| Compound | Symmetry | Case | observed | Functional | Remark | Result |
|---|---|---|---|---|---|---|
| rhombohedral AlO$_{4}$ScZn | R3m | - | - | PBE+U | - | m$_{h}$* (harmonic average over directions) 2.392 m₀ |
| GeSiCSn | P3m1 | B substituting for C, under -3% of biaxial strain in the (0001) plane (on the ordered crystal's own axes), 25% B | - | DFT-PBE | - | density of states N(E) averaged over approximately E$_{F}$ ± 0.4 eV 0.103 states/eV per atom |
| monoclinic NbS$_{3}$SeW | C2/m | 2D form, 1 layer | - | vdW-DF-C09 | doubtful | E$_{vac}$ − E$_{F}$ 5.79 eV |
| tetragonal CHf$_{2}$N | P4/mmm | point defect H$_{N}$, 1 in 8 | - | DFT-r2SCAN | - | density of states N(E) averaged over approximately E$_{F}$ ± 0.4 eV 0.224 states/eV per atom |
| trigonal CaMgTe$_{2}$ | P3m1 | (11$\bar{2}$0) facet, 11.8 Å film | - | DFT-PBEsol | - | calculated VBM–CBM gap 2.43 eV |
| trigonal PtS$_{4}$Se$_{2}$Sn$_{2}$ | P3m1 | - | - | DFT-PBE | - | calculated HOMO-LUMO gap 0.098 eV |
| monoclinic Ga$_{3}$InSe$_{4}$ | P2$_{1}$/m | point defect V$_{In}^{×}$, 32-atom cell, from the pure elements | - | r²SCAN+D3(BJ)-ATM | doubtful: it includes the strain energy of another functional's geometry | E$_{f}$ 2.60 eV |
| hcp Ag | P63/mmc | (0001) surface, 11.8 Å film | Ag (Fm-3m): mean surface energy = 1.14 J/m² (crystal-vapour) | r²SCAN+D3(BJ) | doubtful: it includes the strain energy of another functional's geometry | surface energy γ 1.23 J/m² |
| rhombohedral Al$_{3}$As$_{3}$B$_{2}$P$_{2}$ | R3m | (11$\bar{2}$0) facet, 5.6 Å film | - | DFT-PBEsol | - | E$_{vac}$ − E$_{F}$ 4.78 eV |
| TiCrSe2 | P-3m1 | (11-20) surface, 7.1 Å film | - | DFT (LDA) | - | electronic DOS g(E$_{F}$) 0.620 states/eV per atom; spin polarisation in the vicinity of the Fermi level -38.96 %; maximum spin magnetic moment on a single atom 3.493 μ_B |
| trigonal AlBN$_{2}$ | P3m1 | point defect Ge$_{B}$, under -1% of biaxial strain in the (0001) plane, 1 in 9 | - | PET-MAD-S 1.6 (machine-learned potential) | - | substitutional energy 1.37 eV |
| tetragonal BST50 (BaSrTi$_{2}$O$_{6}$) | P4/mmm | - | Ba0.5Sr0.5TiO3 (alloy, Pm-3m): optical gap = 3.96 eV (film) | B3LYP | - | calculated VBM–CBM gap 3.50 eV |